Computed values

Formula, Case, Method, Remark, Result
interstitial hydrogen in amorphous indium magnesium oxide (In:Mg = 5:1), 145-atom sample no. 5, r2SCAN + transition-state theory, "a learned potential made the glass; the activation energy is too high, to judge by measurements on In-Ga-Zn oxides", "Ea of defect diffusion in charge state +1, 100–400 °C 0.93 eV; log10 D0 (cm²/s), q = +1, 100–400 °C -1.9"
interstitial hydrogen in amorphous indium gallium oxide (In:Ga = 2:1), "180-atom sample no. 7, Fermi level at the conduction band minimum, against ½H2", hybrid DFT (HSE06), a learned potential made the glass; not checked against measurements, "most-stable-site formation energy (charge -1, OH plus two adjacent trapped electrons) 0.60 eV"
α-cristobalite SiO2(101) surface with 4.9 single silanol groups per nm², "band of the O-H stretch of hydrogen-bonded OH bonded to Si (the higher in wavenumber of 2 such; one mode per cell) at the reacting site after the step Sn-O-H* + HfCl4 → Sn-O-HfCl3* + HCl (earlier: SnCl4 binds at O-H and loses Cl as HCl, then H2O replaces the grafted group's Cl with OH, releasing HCl (three times)), 1.6 nm² cell", r2SCAN+rVV10, not checked against measurements; the product may have lower forms, IIR per cell (E ⊥ surface) 120 km/mol
Si2N2O, "recoiling N atom, sinoite structure, axes c < b < a, bonded to 3 Si, 200-atom cell at 0 K, kicked about 3° off [001], 63° from pointing at a bonded neighbour, on a line that passes 0.2 Å from the N atom 4.8 Å ahead, one trajectory after a recoil of 61.6 eV", DFT (r2SCAN), not checked against measurements, stored energy of the relaxed damage 7.96 eV
W substituting for Si at the coincidence interface of tetragonal MoSi2(110) with Ti-terminated TiN(111), "one solute atom per 0.71 nm², matched at 4:9 surface cells, rotated by 0.1°, TiN strained by 0.9% and 0.6%", DFT (PBEsol), "not checked against measurements; an idealized interface, with no sites tried inside the TiN", energy of the solute at its most stable segregation site minus that on a substitutional site in bulk MoSi2 -1.97 eV
"indium zinc oxide (amorphous, 5 In per 1 Zn)", "In atom (bonded to 5 O; to 6 O without the defect; 2.36 Å from the defect) at an O vacancy (charge +2; the missing O was bonded to 4 In; nearest metals In at 2.4 Å, In at 2.4 Å, In at 2.5 Å, In at 2.6 Å and Zn at 3.7 Å)", LAK on r2SCAN geometries, "such values missed their lab check, which had only other elements; a learned potential made the glass", C_Q (e²qQ/h) of ¹¹⁵In 276 MHz
one-electron reduction of aqueous [MoO2Cl2(OH)(H2O)]⁻ to [MoOCl2(OH)3]²⁻, -, PBE0-D3(BJ)/SMD//B3LYP-D4 with 12 explicit outer waters, the method's mean absolute error on like measurements is 0.19 V, E⁰ vs. standard hydrogen electrode 0.04 V
Si monovacancy near the interface between Al2O3 and Si(001), "3.0 Å into the Si from interface 2, the lower (001) face of Si against Al2O3, at a site bonded to 4 Si", hybrid DFT (HSE06), one site in one model, net spin magnetic moment in charge state +2 0.00 μB; smallest Si-Si interatomic distance across the vacant site (charge state +2) 2.76 Å